Simulation summary

## Fe4CoGa5 [P4/mmm], (001) in-plane biaxial strain of -2%
DFT (PBEsol) results
out-of-plane strain ε⊥ for the (001) orientation: 2.532 %